DFT results

ordered Mg₀.₂₅Cd₀.₂₅Zn₀.₅Te (space group R3m), neutral Cd on the Zn site (Cd_{Zn}) (site 1 of 2), relative to the pure elements, supercell of 32 atoms / PBEsol / E_f 0.0 eV
W5Mo (space group P4/mmm) / r²SCAN / cell parameter a 3.163 Å / cell length c 9.509 Å / density 17.72 g/cc / avg. NN distance rNN 2.740 Å / separation of the closest pair of atoms 2.738 Å
In₃PAs₂ (space group Imm2), (100) surface plane, 6.4 Å slab / r²SCAN / electron affinity 4.4 eV
SrPdP (space group I41md) / PET-OMAD-S (machine-learned potential) / lowest zone-center optical phonon frequency (negative if imaginary) 96.22 cm^-1
Au₈Ir (space group I4/mmm), (110) surface plane, 12.2 Å slab / HSE06 / calculated energy gap 0.0 eV
Ru₂CaSO₅ (space group Cm) / PBEsol / average volume per atom 13 A^3/atom
Pd₆TiSr (space group P4/mmm) / r²SCAN / cell parameter a 4.063 Å / cell length c 8.073 Å
InAgZr₆ (space group Pm3̄), Ga dopant on an In site (Ga_{In}), site fraction 1/4 / vdW-DF2 / N(E) within ~0.4 eV of EF 1.023 states/eV per atom